Formula, System, Functional, Remark, Result
formation of adsorbed carbon and boron atoms from adsorbed BC on silicon-terminated CoSi2(111), -, harmonic transition-state theory on RPBE//rev-vdW-DF2, the surface itself rearranges, "log₁₀(k_−1/s⁻¹), reverse step, per site with θ = 1 for each reacting adsorbate, T = 300 °C 8.6"
the reaction star-C4* → CCC* + C* on Al/Sc-terminated Al3Sc(111), star-C4: three bare carbon atoms around a fourth, harmonic transition-state theory on optB88-vdW//rev-vdW-DF2, the same calculation in rev-vdW-DF2 missed its lab check on barriers; an adsorbed atom has sunk below the surface, "log₁₀(k_−1/s⁻¹), reverse step, per site with θ = 1 for each reacting adsorbate, T = 300 °C -8.1"
the reaction SiCl3I* → SiCl3* + I* on Ni/Si-terminated NiSi(111), -, harmonic transition-state theory on RPBE//rev-vdW-DF2, -, "log₁₀(k_−1/s⁻¹), reverse step, per site with θ = 1 for each reacting adsorbate, T = 300 °C -5.7; log10 of the reactive uptake coefficient per gas-surface collision at T = 300 °C -12.1"
reaction Pt(MeCp)(CH3)2* → Pt(CH3)2* + (MeCp)* on Si-terminated PtSi(011) (axes b < a < c), -, harmonic transition-state theory on optB88-vdW//rev-vdW-DF2, "the same calculation in rev-vdW-DF2 missed its lab check on barriers; a pose with a barely broken bond is lower; the barrier may be far too high, as the path may not begin at the reactant's lowest pose", "log₁₀(k_−1/s⁻¹), reverse step, per site with θ = 1 for each reacting adsorbate, T = 300 °C 1.3"
reaction Al(iPr-amd)I* → Al(iPr-amd)* + I* on Al/Ni-terminated NiAl(110), "iPr-amd: N,N'-diisopropylacetamidinate", harmonic transition-state theory on r2SCAN+rVV10//rev-vdW-DF2, the same calculation in rev-vdW-DF2 missed its lab check on barriers, "log₁₀(k_−1/s⁻¹), reverse step, per site with θ = 1 for each reacting adsorbate, T = 300 °C 9.4"
the reaction MoCl5* + AlH3* → AlH3Cl* + MoCl4* on Mo(110), -, harmonic transition-state theory on r2SCAN+rVV10//rev-vdW-DF2, "the same calculation in rev-vdW-DF2 missed its lab check on barriers; a bond is so stretched that an adsorbate may be little more than its pieces; only an estimate, as no saddle converged", "log₁₀(k_−1/s⁻¹), reverse step, per site with θ = 1 for each reacting adsorbate, T = 300 °C -0.2"
reaction chain-C6* → 2 CCC* on Al-terminated θ-CuAl2(001), chain-C6: a chain of bare carbon atoms, harmonic transition-state theory on RPBE//rev-vdW-DF2, the surface itself rearranges; a much lower path may exist, "log₁₀(k_−1/s⁻¹), reverse step, per site with θ = 1 for each reacting adsorbate, T = 300 °C 0.3"
the reaction Al(C2H5)3* + RuCl4* → Al(C2H5)3Cl* + RuCl3* on Al-terminated RuAl(100), -, harmonic transition-state theory on RPBE//rev-vdW-DF2, "a pose with a barely broken bond is lower; a bond is so stretched that an adsorbate may be little more than its pieces; close to its periodic image, so may depend on the cell's size; only an estimate, as no saddle converged", "log₁₀(k_−1/s⁻¹), reverse step, per site with θ = 1 for each reacting adsorbate, T = 300 °C 1.9"
the reaction Mo((CH3)3CN)2(N(CH3)2)2(NH)* + H* → Mo((CH3)3CN)2(N(CH3)2)(NH)* + HN(CH3)2* on Mo/N-terminated β-Mo2N(001), -, harmonic transition-state theory on r2SCAN+rVV10//rev-vdW-DF2, the same calculation in rev-vdW-DF2 missed its lab check on barriers; the program warned about an electronic state, "log₁₀(k_−1/s⁻¹), reverse step, per site with θ = 1 for each reacting adsorbate, T = 300 °C -15.8"
*CH3CH2CH3 → *CH3CH2CH2 + *H over Ru(10-15), -, harmonic transition-state theory on RPBE//rev-vdW-DF2, -, "log₁₀(k_−1/s⁻¹), reverse step, per site with θ = 1 for each reacting adsorbate, T = 300 °C 4.3; log10 of the reactive uptake coefficient per gas-surface collision at T = 300 °C -10.3"
the reaction SiHBr3* → SiBr3* + H* on Si-terminated C49-TiSi2(021) (axes a < c < b), -, harmonic transition-state theory on RPBE//rev-vdW-DF2, -, "log₁₀(k_−1/s⁻¹), reverse step, per site with θ = 1 for each reacting adsorbate, T = 300 °C 4.3; log10 of the reactive uptake coefficient per gas-surface collision at T = 300 °C -10.1"
*SiH2(CH3)2 → *SiH(CH3)2 + *H over Ir(111), -, harmonic transition-state theory on RPBE//rev-vdW-DF2, "it probably has a faster way to split; no saddle, as the path falls straight to the products; a reactant or product has no intact minimum", "log₁₀(k_−1/s⁻¹), reverse step, per site with θ = 1 for each reacting adsorbate, T = 300 °C 3.6"
"surface reaction SiI2OCH(CH2N(CH3)2)(CH3)(ads) → dmap(ads) + SiI2(ads) on δ-Ni2Si(100) (Ni termination, b < a < c)", dmap: 1-dimethylamino-2-propoxide, harmonic transition-state theory on rev-vdW-DF2, "this method missed its lab check on barriers; a bond is so stretched that an adsorbate may be little more than its pieces; a lower path, on which other bonds change too, may exist", "log₁₀(k_−1/s⁻¹), reverse step, per site with θ = 1 for each reacting adsorbate, T = 300 °C 3.0"
reaction of adsorbed Al(CH3CH(CH2)CH3)2 with adsorbed TiCl4 to form adsorbed Al(CH3CH(CH2)CH3)2Cl and TiCl3 on the Al-terminated (110) surface of γ-TiAl, -, harmonic transition-state theory on rev-vdW-DF2, this method missed its lab check on barriers; the program warned about an electronic state, "log₁₀(k_−1/s⁻¹), reverse step, per site with θ = 1 for each reacting adsorbate, T = 300 °C 11.3"
the reaction SiCl3I* → SiCl2I* + Cl* on Si-terminated HfSi(210) (axes b < c < a), -, harmonic transition-state theory on rev-vdW-DF2, this method missed its lab check on barriers; it probably has a faster way to split; no saddle was found on the path, "log₁₀(k_−1/s⁻¹), reverse step, per site with θ = 1 for each reacting adsorbate, T = 300 °C 3.3; log10 of the reactive uptake coefficient per gas-surface collision at T = 300 °C 0.0"
surface reaction CpH_ads → Cp_ads + H_ads on Al3Ti(110) with Al termination, -, harmonic transition-state theory on RPBE//rev-vdW-DF2, a lower minimum than the products' lies just after the saddle, "log₁₀(k_−1/s⁻¹), reverse step, per site with θ = 1 for each reacting adsorbate, T = 300 °C 6.2"
elementary step C2H5* + * → CH3CH* + H* on tetragonal WSi2(112) with Si termination, -, harmonic transition-state theory on r2SCAN+rVV10//rev-vdW-DF2, "the same calculation in rev-vdW-DF2 missed its lab check on barriers; the surface itself rearranges; the barrier may be too low, as DFT didn't follow the whole path", "log₁₀(k_−1/s⁻¹), reverse step, per site with θ = 1 for each reacting adsorbate, T = 300 °C 2.8"
*Al(C2H5)3F + *IrF5 → *Al(C2H5)2F + *Ir(C2H5)F5 on the mixed Al/Ir-terminated IrAl(110) surface, -, harmonic transition-state theory on rev-vdW-DF2, "this method missed its lab check on barriers; a lower path, on which other bonds change too, may exist; only an estimate, as no saddle converged; further bonds break past the saddle", "log₁₀(k_−1/s⁻¹), reverse step, per site with θ = 1 for each reacting adsorbate, T = 300 °C -3.5"
NH3* + F* → NH2* + HF* step on the (111) surface of Rh, -, harmonic transition-state theory on rev-vdW-DF2, this method missed its lab check on barriers, "log₁₀(k_−1/s⁻¹), reverse step, per site with θ = 1 for each reacting adsorbate, T = 300 °C 8.7"
the reaction RhF6* + H* → RhF5* + HF* on Al/Rh-terminated RhAl(110), -, harmonic transition-state theory on RPBE//rev-vdW-DF2, "the surface itself rearranges; only an estimate, as no saddle converged", "log₁₀(k_−1/s⁻¹), reverse step, per site with θ = 1 for each reacting adsorbate, T = 300 °C -10.1"
SiH3OC(CH3)(CHC(CH3)(O))* → SiH2OC(CH3)(CHC(CH3)(O))* + H* on Co/Si-terminated CoSi(100), -, harmonic transition-state theory on optB88-vdW//rev-vdW-DF2, the same calculation in rev-vdW-DF2 missed its lab check on barriers; it probably has a faster way to split, "log₁₀(k_−1/s⁻¹), reverse step, per site with θ = 1 for each reacting adsorbate, T = 300 °C 9.5; log10 of the reactive uptake coefficient per gas-surface collision at T = 300 °C 0.0"
elementary step SiH3SiH* + * → SiH3* + SiH* on tetragonal MoSi2(112) with Si termination, -, harmonic transition-state theory on RPBE//rev-vdW-DF2, the surface itself rearranges, "log₁₀(k_−1/s⁻¹), reverse step, per site with θ = 1 for each reacting adsorbate, T = 300 °C 3.2"
the reaction cyclo[CCCHCHCH]* → CCHCHCHC* on Si-terminated TaSi2(10-12), -, harmonic transition-state theory on optB88-vdW//rev-vdW-DF2, the same calculation in rev-vdW-DF2 missed its lab check on barriers, decadic logarithm of the backward rate coefficient in s⁻¹ at 300 °C 4.1
reaction Ti(N(CH3)2)* → Ti(CH3NCH2)* + H* on Si/Ti-terminated Ti5Si3(0001), -, harmonic transition-state theory on RPBE//rev-vdW-DF2, its magnetic state may differ from rev-vdW-DF2's; the program warned about an electronic state, "log₁₀(k_−1/s⁻¹), reverse step, per site with θ = 1 for each reacting adsorbate, T = 300 °C 0.0"
"surface reaction Ti(NH3)Br4_ads → Ti(NH3)Br3_ads + Br_ads on TiN(100), N/Ti termination", -, harmonic transition-state theory on r2SCAN+rVV10//rev-vdW-DF2, the same calculation in rev-vdW-DF2 missed its lab check on barriers; a lower minimum than the products' lies just after the saddle, "log₁₀(k_−1/s⁻¹), reverse step, per site with θ = 1 for each reacting adsorbate, T = 300 °C 10.0"
"loss of one H atom from adsorbed Si3H8 to the surface, forming SiH3SiHSiH3* and H*, on Si-terminated Mo3Si(110)", -, harmonic transition-state theory on r2SCAN+rVV10//rev-vdW-DF2, the same calculation in rev-vdW-DF2 missed its lab check on barriers; an adsorbate has partly split; it probably has a faster way to split, "log₁₀(k_−1/s⁻¹), reverse step, per site with θ = 1 for each reacting adsorbate, T = 300 °C 7.5"
decomposition of surface-bound Nb(CH3)3Cl2 to surface-bound Nb(CH3)2Cl2 and CH3 on silicon-terminated NbSi2(10-12), -, harmonic transition-state theory on RPBE//rev-vdW-DF2, the surface itself rearranges, "log₁₀(k_−1/s⁻¹), reverse step, per site with θ = 1 for each reacting adsorbate, T = 300 °C -3.3"
cleavage of SiH3N(CH3)2* into N(CH3)2* and SiH3* on IrSi(011) terminated by Si (axis convention b < a < c), -, harmonic transition-state theory on rev-vdW-DF2, "this method missed its lab check on barriers; it probably has a faster way to split; only an estimate, as no saddle converged", "log₁₀(k_−1/s⁻¹), reverse step, per site with θ = 1 for each reacting adsorbate, T = 300 °C 2.9; log10 of the reactive uptake coefficient per gas-surface collision at T = 300 °C 0.0"
SiH3CH3* → CH3* + SiH3* on the Sc/Si-terminated ScSi(010) surface (lattice parameters c < a < b), -, harmonic transition-state theory on optB88-vdW//rev-vdW-DF2, the same calculation in rev-vdW-DF2 missed its lab check on barriers; the program warned about an electronic state, "log₁₀(k_−1/s⁻¹), reverse step, per site with θ = 1 for each reacting adsorbate, T = 300 °C 7.5"
Al(C2H5)2* + TaCl5* → Al(C2H5)2Cl* + TaCl4* step on the (110) surface of Al3Ta with Al termination, -, harmonic transition-state theory on RPBE//rev-vdW-DF2, the program warned about an electronic state, "log₁₀(k_−1/s⁻¹), reverse step, per site with θ = 1 for each reacting adsorbate, T = 300 °C -1.8"
the reaction WO2Br2* → WO2Br* + Br* on W(110), -, harmonic transition-state theory on optB88-vdW//rev-vdW-DF2, the same calculation in rev-vdW-DF2 missed its lab check on barriers, "log₁₀(k_−1/s⁻¹), reverse step, per site with θ = 1 for each reacting adsorbate, T = 300 °C 7.9; log10 of the reactive uptake coefficient per gas-surface collision at T = 300 °C 0.0"
*SiH2Cl2 → *SiH2Cl + *Cl over Ni(111), -, harmonic transition-state theory on optB88-vdW//rev-vdW-DF2, "the same calculation in rev-vdW-DF2 missed its lab check on barriers; it probably has a faster way to split; only an estimate, as no saddle converged; a reactant or product has no intact minimum", "log₁₀(k_−1/s⁻¹), reverse step, per site with θ = 1 for each reacting adsorbate, T = 300 °C -2.8"